First-principles data

Within evGW0@r²SCAN, W₂SSe₂Te [P3m1] (+0.8% biaxial strain in the (0001) plane) is found to have a calculated VBM–CBM gap of 1.03 eV.